Simulation summary

At the r2SCAN ΔSCF on HSE06 geometries level, an O atom (bonded to 2 Si at 1.63 to 1.64 Å with an angle of 150°; 0.0 Å from the defect's centre; 4.2 Å into the amorphous SiO2 from the interface) at an O dangling bond (backed by one Si) (charge +1; 4.2 Å into the amorphous SiO2 from the interface) in a stack of SiO2 on (111)-oriented Si (remark: atoms' shifts narrowly missed their lab check; one small model of the interface; atoms move off their sites; the defect has rebonded away from its first site; not converged with the cell's size) shows an O 1s core-level shift with respect to the mean binding energy in the interior of a-SiO2 without the defect of 0.12 eV. At the HSE06 ΔSCF on r2SCAN geometries level, Ga on Hf's site next to La on Hf's site in HfZrO4 in Pc (polar orthorhombic phase, Hf and Zr in alternate (001) planes, charge -2, atom: O with 2 Zr at 2.02 to 2.21 Å and 1 Hf at 2.06 Å, 2.9 Å from the defect) (remark: such values missed their lab check) shows an oxygen 1s core-electron binding energy minus its value at the same site in the defect-free lattice of -1.14 eV and an O 1s XPS chemical shift vs. the mean of all oxygen sites in the defect-free crystal of -0.89 eV. According to r2SCAN ΔSCF on r2SCAN+rVV10 geometries, an O atom (in C9H17N2O3Ti; bonded to C and O) of the adsorbed product of the step O-Ti(C5H5)(NMe2)2* + O3 → O-Ti(NMe2)2(C5H5O3)* (earlier: TiCp(NMe2)3 binds at O-H and loses NMe2 as HNMe2) on (101) face of alpha-cristobalite SiO2 carrying 4.9 hydroxyls per square nanometre as single silanols (coverage 0.61 × 10¹⁴ cm⁻²) (remark: not checked against measurements; the product may have lower forms; less sure, as electrons probably drifted into a level that the hole pulls down) has a chemical shift ΔEb of the oxygen 1s binding energy relative to oxygen bonded to oxygen in O3 vapour of -2.60 eV and a final-state relaxation contribution to the O 1s chemical shift referenced to O bonded to O in the free O3 molecule of -1.83 eV. At the HSE06 ΔSCF level, an O atom (bonded to 1 H at 0.97 Å and 1 Sn at 1.96 Å with an angle of 109°; bonded to the added H and Sn; 1.1 Å into the amorphous InGaZnO4 from the interface) at Sn on Ga's site with added H (charge +2; 1.1 Å into the amorphous InGaZnO4 from the interface) in a stack of a-Al2O3 on a-InGaZnO4 (remark: atoms' shifts narrowly missed their lab check; one small model of the interface; includes a wider rearrangement of the stack) shows a change in the same atom's O 1s binding energy on introducing the defect of 1.40 eV. According to r2SCAN ΔSCF, an O atom (neighbours Zn at 1.92 Å (which has 4 O), Ga at 1.95 Å (4 O), In at 2.19 Å (5 O), In at 2.46 Å (6 O); 2.85 Å from the defect) at an O vacancy (charge 0; the missing O was bonded to 1 In and 2 Ga; nearest metals Ga at 1.6 Å, In at 1.7 Å, Ga at 2.2 Å, Zn at 2.9 Å and In at 3.1 Å) in amorphous InGaZnO_x (In/Ga/Zn molar ratio 2/3/1) (remark: not checked against measurements; a learned potential made the glass) has an oxygen 1s core-level binding energy minus its mean value in the film without defects of 0.48 eV. According to HSE06 ΔSCF on HSE06+D3(BJ) geometries, an O atom (bonded to 3 Hf at 2.01 to 2.28 Å; 2.4 Å from the defect's centre; 3.7 Å into the amorphous HfO2 from the interface) at an O vacancy (charge +2; 2.1 Å into the amorphous HfO2 from the interface) in a stack of amorphous HfO2 on single-layer WS2 (remark: atoms' shifts narrowly missed their lab check; one small model of the interface; includes a wider rearrangement of the stack) has an O 1s core-level shift with respect to the mean binding energy in the interior of a-HfO2 without the defect of 0.72 eV. At the HSE06 ΔSCF on r2SCAN+rVV10 geometries level, a surface O atom (bonded to 3 La, and to Si of the adsorbate; 0.6 Å above the adsorbate-free surface's top heavy atom) beside reacted SiCl4 (split into Cl3Si (on La and O) and Cl (on La)) on bare hexagonal La2O3(0001) (coverage 0.83 per nm²) (remark: its lab check passed, but had no case like this; the substrate's O line converged slowly; other products may be lower; a little less sure, as it converged slowly) shows an oxygen 1s core-electron binding energy shift (ΔCEBE) from the same level in the substrate of 2.97 eV. At the HSE06 ΔSCF on r2SCAN geometries level, an O atom (neighbours Ga at 1.82 Å (which has 4 O), Zn at 1.99 Å (4 O), Zn at 2.04 Å (5 O), Zn at 2.23 Å (5 O)) in amorphous InGaZnO_x (In/Ga/Zn molar ratio 2/1/3) (quenched, defect-free, sample ID 5) (remark: not checked against measurements; a learned potential made the glass) shows an oxygen 1s core-level binding energy minus its mean value in the film without defects of 0.31 eV. According to LAK ΔSCF on r2SCAN geometries, an O atom (neighbours Ga at 1.89 Å (which has 4 O), Zn at 1.94 Å (4 O), Zn at 2.05 Å (4 O), Zn at 2.16 Å (4 O); 2.61 Å from the defect) at interstitial H (charge -1; as H on metal; nearest metals Zn at 1.7 Å, Zn at 2.0 Å, Zn at 2.4 Å, Zn at 2.5 Å and Zn at 2.9 Å) in amorphous gallium-zinc oxide (1:5 Ga:Zn) (remark: not checked against measurements; a learned potential made the glass; usually not the lowest form at this charge; without the cell's charged background, about 0.2 eV higher per unit of positive charge) has an oxygen 1s core-level binding energy minus its mean value in the film without defects of -0.17 eV. According to PBEsol ΔSCF on HSE06 geometries, an O atom (bonded to 1 Al at 1.78 Å and 2 Ga at 1.85 to 2.02 Å; 1.9 Å from the defect's centre; 0.7 Å into the amorphous Al2O3 from the interface) at an O vacancy (charge +2; 0.8 Å into the β-Ga2O3 from the interface) in a stack of a-Al2O3 on (-201)-oriented β-Ga2O3 (remark: atoms' shifts narrowly missed their lab check; one small model of the interface; the glass has partly ordered; includes a wider rearrangement of the stack) has a change in the same atom's O 1s binding energy on introducing the defect of 0.54 eV, an initial-state contribution to the O 1s core-level shift relative to the same atom without the defect of 0.65 eV and a final-state (screening) contribution to the O 1s binding energy shift relative to the same atom in the defect-free structure of -0.11 eV. According to LAK ΔSCF on r2SCAN geometries, an O atom (neighbours Ga at 1.84 Å (which has 4 O), Zn at 1.91 Å (4 O), Ga at 1.94 Å (5 O)) in amorphous gallium-zinc oxide (1:2 Ga:Zn) (quenched, defect-free, sample ID 4) (remark: not checked against measurements; a learned potential made the glass) has an oxygen 1s core-level binding energy minus its mean value in the film without defects of -0.12 eV. According to r2SCAN ΔSCF, the O atom (of those within 4 Å) whose 1s level changes most at an O vacancy holding two H (charge 0) in amorphous indium-gallium oxide (2:1 In:Ga) (remark: not checked against measurements; a learned potential made the glass; some sites aren't minima in HSE06; some sites include a lasting rearrangement of the glass) has a site-averaged O 1s CLS (8 sites, site BE minus mean O BE in the defect-free film) of -0.09 eV, an Eb(O 1s, lowest of 8 sites) − Eb(O 1s, defect-free film mean) of -0.84 eV, a maximum ΔEB(O 1s) over 8 sites, referenced to the mean for O in the defect-free film of 0.40 eV and a 1σ of the O 1s CLS (N = 8 sites) of 0.37 eV.